Simulation summary

Crystal & System & Functional & Remark & Mean strontium–ligand distance [Å] & Length of the shortest bond to any strontium atom [Å] & ECoN(Sr) & Maximum Sr displacement from the ideal position [Å] & Mean titanium–ligand distance [Å] & Length of the shortest bond to any titanium atom [Å] \\
\hline
Sr$_{5}$Ti$_{4}$O$_{13}$:Sn (Ruddlesden-Popper structure, 1 Sn in place of Ti per 2 f.u.) & fully relaxed, space group C2 & r2SCAN+rVV10 & not checked against measurements & 2.707 & 2.467 & 10.2 & 0.08 & 1.954 & 1.924 \\